First-principles data

r²SCAN gives the F-43m SiGe host with manganese incorporated at 3.12% of the silicon lattice positions (7.3×10²⁰ cm⁻³) (long-range-ordered alloy, regularly spaced neutral dopants, constrained to the pristine r2SCAN cell, no SO coupling) (remark: not checked against measurements; its carriers are neither clearly free nor bound) a magnetic moment per dopant of 3 μB, a magnetic moment on Mn of 3.70 μB and a magnetic moment on Mn's neighbors of -0.42 μB.